Simulation summary

We ran r2SCAN ΔSCF on r2SCAN+rVV10 geometries on an N atom (in C7H20NSi, which has no bond to the surface; bonded to H, 2 C and Si; donating an H bond to O) of reacted SiMe3(NEt2) (turned into C7H20NSi (with H from the slab, with no bond to the surface)) on amorphous SiO₂ with 4.1 OH groups/nm² (coverage 0.69 per nm²) (remark: not checked against measurements; one small patch, and a learned potential made the glass; the surface is metastable, as it has a lower form; other products may be lower) and found that its core-level N 1s binding-energy shift (relative to N bonded to 2 C and Si in gaseous SiMe3(NEt2)) is 2.53 eV, its initial-state part of the N 1s shift (relative to N bonded to 2 C and Si in gaseous SiMe3(NEt2)) is 3.15 eV and its final-state (screening) part of the N 1s shift (relative to N bonded to 2 C and Si in gaseous SiMe3(NEt2)) is -0.62 eV.
When dissociative electron attachment to gas-phase AuCl(PH₃) producing AuCl⁻ and PH₃ is calculated with B2GP-PLYP-D3(BJ)//ωB97X-D3(BJ) (remark: not checked against measurements), the thermochemical threshold Eth(0 K) is 0.39 eV.
We ran PBEsol on r2SCAN geometries on Sn substituting for Ta at the unstable stacking fault for 1/2[1-11] slip on (110) in Ta in Im-3m, No. 229 (remark: not checked against measurements) and found that its E_seg at the site nearest the fault plane, negative for binding is -0.060 eV.
When O solute atom at the [1-10]-axis Σ11 symmetric tilt CSL boundary on the (332) plane of fcc Cu (one solute atom per 1.20 nm²) is calculated with DFT-r2SCAN (remark: only its sign was checked against measurements), the change in Griffith work of interfacial separation per solute atom (Rice-Wang, negative if embrittling), solute kept at the site where cleavage finds it is -0.86 eV and the change in ideal work of separation per area, solute remaining where cleavage leaves it is -0.11 J/m^2.
We ran DFT-HSE06 on a Si₂N₂O/Si(001) stack (interface 2) (remark: one small model of the interface; this method missed its lab check) and found that its valence band discontinuity, Ev(Si) − Ev(amorphous Si₂N₂O) is 1.78 eV and its conduction band step going from Si up to amorphous Si₂N₂O is 2.10 eV.
When interstitial Ru in B-Ta2O5 in C2/c (in the growth that favours it most, with chemical potentials relative to the elements of 0 eV for Ru) is calculated with r2SCAN with HSE06 band edges (remark: not converged with the cell's size; a lower state may be missing; an unsure finite-size correction; not checked against measurements), the formation energy in the +6 charge state with the Fermi level at the valence band maximum is -10.59 eV.
We ran PBE0-D3(BJ)//ωB97X-D3(BJ) on the gas-phase dissociative ionization e⁻ + ZrCl(NMe2)2 → Zr(NMe2)2 + Cl⁺ + 2 e⁻ (remark: not checked against measurements; a ground state's spin is unsure) and found that its thermochemical threshold Eth(0 K) is 18.43 eV.
When a lone Cu adatom on 1.5% biaxially compressed Co(0001) is calculated with RPBE (remark: not checked against measurements), the lowest-barrier direction's hop activation energy is 0.055 eV.
When a silver dopant on a zinc site (Ag_Zn) in ZnTe in F-43m, No. 216 (with the pure elements as reservoirs) is calculated with r2SCAN+rVV10 with HSE06 band edges (remark: not checked against measurements), the defect formation energy E^f for a mid-gap Fermi level is 0.89 eV and the favored charge state for the Fermi level at the gap center is -1 e.
When a free-standing [100] NW (diameter 1.19 nm) of NiSi in Pnma, No. 62 (48 atoms per repeat, as Ni24Si24, 300 K, current along the wire) is calculated with PBEsol on rescaled r2SCAN geometries (remark: not checked against measurements), the conductance in the ballistic limit is 4.41 G₀, the ballistic conductance normalised to cross-sectional area is 0.307 ×10¹⁵ S/m², the ratio of ballistic conductance per cross-sectional area to that of the bulk is 0.470 and the conductivity relative to bulk at the same constant relaxation time is 0.196.
We ran r2SCAN-D4//ωB97X-D3(BJ) on the gas-phase dissociative ionization e⁻ + InMeBr → InMe⁺ + Br + 2 e⁻ (remark: not checked against measurements) and found that its thermochemical threshold Eth(0 K) is 9.77 eV.
We ran r2SCAN+rVV10 on HfCl4 adsorbed on a full inhibitor layer of isopropanol (bound by iPrOH → C3H7O* + ½ H2; 4.0 per nm²) on clean W(110) (1.48 nm² cell) (remark: it binds more strongly between the inhibitors) and found that its minimum interatomic distance between Hf of the adsorbed molecule and H of the inhibitor layer is 3.06 Å, its vertical position of the precursor's Hf atom relative to the topmost non-hydrogen atom of the unperturbed layer, positive above is 3.4 Å and its q_Bader of the adsorbed molecule is -0.05 e.
We ran DFT-r2SCAN on the germanium self-interstitial (Geᵢ) in zincblende SiGe in F-43m, No. 216 (an ordered alloy, in its lowest form at each charge) (remark: not checked against measurements) and found that its trace of the relaxation volume tensor for q = +2, EF at the VBM is 20.2 Å^3, its V_rel (q = +2, EF = CBM) is 14.6 Å^3, its strain derivative of the defect formation energy, dE_f/dε, for biaxial tension in the (001) plane, q = +2, EF at the VBM is -138 meV/% and its formation energy change per unit tensile strain under [110] uniaxial stress, q = +2, EF at the valence band maximum is -67 meV/%.
When the gas-phase reaction SiHMe(OEt)2 → SiMe(OEt) + EtOH is calculated with PBE0-D3(BJ) (remark: not checked against measurements), the single-step enthalpy barrier at 298 K is 313.3 kJ/mol and the activation entropy ΔS‡ at T = 298 K and p = 1 bar for a single step is 0 J/(mol K).
We ran ωB97M-V//ωB97X-D3(BJ) on the gas-phase dissociation ZrF4(CO)⁻ → ZrF3(CO)⁻ + F (remark: not checked against measurements) and found that its ΔE of dissociation at 0 K is 5.99 eV.
We ran r2SCAN-D4//ωB97X-D3(BJ) on gaseous MnCl(CO)5 (name: pentacarbonylchloromanganese) (remark: not checked against measurements; the double hybrid and the other functionals disagree; a ground state's spin is unsure) and found that its adiabatic IP is 8.82 eV.